* Ir<sub>2</sub>YB<sub>2</sub>C [I4/mmm, No. 139]: DFT-r2SCAN density of states within about 0.2 eV of the Fermi energy 0.311 states/eV per atom, directionally averaged bare plasma frequency 5.127 eV, intraband plasma frequency ω<sub>p</sub> (E ∥ ab) 5.510 eV, intraband plasma frequency ω<sub>p</sub> (E ∥ c) 4.258 eV, orientation-averaged ρλ product 12.50 10⁻¹⁶ Ω m², ρλ perpendicular to the c-axis 11.29 10⁻¹⁶ Ω m²